CePO4 [P6222] was studied in r²SCAN+U, where its n(O 2p) per atom summed over filled states equals 4.9 and its O 2p-band center vs. VBM (occupied states) equals -4.91 eV.
Within r²SCAN, Pb2PdUS5 [Cmc21] is found to have an absolute local spin moment on U including SOC of 1.12 μ_B.
Within r²SCAN, Ta₄Ir₅Sb₅ [I-4] is found to have an E_hull of 0.0 meV/atom, a cohesive energy per atom of 6.31 eV atom⁻¹, a density ρ of 12.93 g/cm³ and a formation energy per atom including spin-orbit coupling of -0.577 eV atom⁻¹.
Au4Ga3Sb3 [P3m1] was studied in r²SCAN, where its plasma frequency ωp equals 5.12 eV, its RMS Fermi velocity equals 8.00 ×10⁵ m/s, its interconnect figure of merit ρλ equals 15.9 ×10⁻¹⁶ Ω m², its lowest plasma frequency ωp equals 4.80 eV, its plasma frequency along the direction where it is highest equals 5.28 eV and its figure of merit ρλ along the optimal transport axis equals 14.9 ×10⁻¹⁶ Ω m².